Computed values

formula	symmetry	method	bulk modulus [GPa]	measured
marcasite-type FeSe2	-	BLYP	97	bulk modulus = 114.1 GPa (marcasite type (ferroselite), single crystal, 298 K, third-order Birch-Murnaghan fit, pressure derivative fixed at 4.6, X-ray diffraction under pressure)
1T-TiSe2	-	r2SCANh	27	-
Ba1 F4 Mn1	Cmc21, no. 36	DFT (PBEsol)	57	-
rock-salt NaBr	Fm-3m	HSE06+D3	25	bulk modulus = 19.9 GPa (298 K)